Simulation summary

Formula; System; Theory; Remark; Mo-O bond length within the adsorbate [Å]
MoOCl2(ads) on Si-terminated t-MoSi2(112) (O precoverage = 12.1 nm⁻²); surface cell area 1.24 nm²; rev-vdW-DF2; "the surface itself rearranges; the layer rearranges into a higher form than its reference, and a lower one may exist; an adsorbed state may be short-lived; the layer has a lower arrangement that the search missed; may include a further rebuilding of the surface"; 2.10
MoOCp adsorbed on Mo(111); -; rev-vdW-DF2; -; 1.97
MoO(HCl)(NH2)Cl3(ads) on β-Mo2N(001) (Mo/N-term.); -; rev-vdW-DF2; some starts fell apart, so it may be short-lived; 1.96